Calculations on an In atom (bonded to 5 O; 3.48 Å from the defect) at interstitial H (charge -1; as H on metal; nearest metals Ga at 1.8 Å, Zn at 1.8 Å, Zn at 2.0 Å, Ga at 2.7 Å and In at 3.5 Å) in a-InGaZnO<sub>4</sub> obtained at a quenching rate of 270 K ps⁻¹ with DFT (r2SCAN) (remark: not checked against measurements; a learned potential made the glass; usually not the lowest form at this charge; without the cell's charged background, about 0.2 eV higher per unit of positive charge; with the core hole its sign may differ) yield an In 1s binding energy shift in the initial-state approximation, relative to the In mean in the pristine film of -0.23 eV and a ΔE<sub>B</sub>(In 1s, initial state) with respect to the same site in the defect-free cell of -0.29 eV.
Calculations on the gas-phase reaction Al(CH3CH(CH2)CH3)2Br → Al(CH3CH(CH2)CH3)(CH3)Br + CH3CHCH2 with ωB97M(2)//PBE0-D3(BJ) (remark: the same calculation in ωB97M-V missed its lab check on main-group barriers) yield a one-step enthalpy of activation, 298 K of 154.8 kJ/mol.
With r²SCAN+rVV10, we obtain for HBr-dosed m-ZrO<sub>2</sub>(-111), initially clean, at an uptake of 3.0 HBr nm⁻² (1.33 nm^2 surface supercell) (remark: a rebuilt layer, which a real surface needn't reach; from a provisional projection) an initial-state average ICOHP of the back bonds to Zr left unbroken, for surface O that gains 1 added H neighbors of -6.47 eV and an avg. ICOHP (O–Zr back bonds, intact), after modification, surface O bound to 1 added H of -4.02 eV.
Calculations on an O vacancy with added 2 F near the interface of amorphous HfO2 on amorphous InGaZnO4 (2.4 Å into the amorphous InGaZnO4 from interface 1) with hybrid DFT (HSE06) (remark: one site in one model; includes a wider rearrangement of the stack; not checked against measurements) yield a total detachment energy of 2 F to free atoms at unchanged charge state 0 of 8.87 eV.